Simulation summary

PBEsol run on NbC (columbium carbide) in F-43m, no. 216, (110) surface plane, film 6.8 angstroms in thickness finished: E_surf = 2.15 J/m²; vs expt.: NbC (Fm-3m): mean surface energy = 2.35 J/m²
PBE run on Pb2SO, two-dimensional crystal finished: theoretical band-gap energy = 1.29 eV
PBE run on Fe2Ni3, (001) film, about 13 Å thick ({110} on the underlying cubic axes), with Co for the outermost Ni finished: average nearest-neighbor distance = 2.464 Å, z_max − z_min of the atomic positions = 11.25 Å, separation between a replacement atom and the closest atom in the rest of the thin film = 2.442 Å
PBEsol run on (11-20) Ga4PAs3 surface in R3m, no. 160, film 6.0 angstroms in thickness finished: ionization potential = 5.07 eV